Computed values

| compound | symmetry | theory | cohesive energy by AFQMC [eV per atom] | share of the cohesive energy that comes from correlation [%] |
|---|---|---|---|---|
| Ga2SiS | I-42d | AFQMC on cohesion (with the RPA's size correction) | 3.75 | 42 |
| ZnGaPS | Pmm2 | AFQMC on cohesion (with the RPA's size correction) | 3.379 | 44 |
| thortveitite-type calcium pyroarsenate | - | AFQMC on cohesion (with the RPA's size correction) | 4.96 | 42 |
| K2SiN2 | I-42d | AFQMC on cohesion (with the RPA's size correction) | 3.713 | 53 |
| antiperovskite Mg3AsN | - | AFQMC on cohesion (with the RPA's size correction) | 3.411 | 45 |
| Mg3SbN | Pm-3m | AFQMC on cohesion (with the RPA's size correction) | 3.28 | 49.2 |
| Mg2GeO4 (magnesium orthogermanate) | P-3m1 | AFQMC on cohesion (with the RPA's size correction) | 5.161 | 35 |
| Ga3SiCN3 | Pm | AFQMC on cohesion (with the RPA's size correction) | 5.09 | 41 |